[rev-vdW-DF2] As₂La₂Rh [P6₃/mmc, No. 194], (10-10) surface, 11.0 Å film: electron work function = 3.26 eV
[hybrid DFT (HSE06)] As₂Mo [Cmc2₁, No. 36], (100) surface, 9.7 Å film: electron work function = 4.03 eV
[DFT (LDA)] LaSeSn [P4/nmm, No. 129], (100) surface, 16.7 Å film: electron work function = 3.94 eV
[DFT-PBEsol] NiAuIn2 [P-3m1], (10-10) surface, 10.8 Å film: electron work function = 4.03 eV